Simulation summary

Compound  Space group  Theory  Mean atomic volume [Å3/atom]
CoNiB2  Amm2  TM  7.7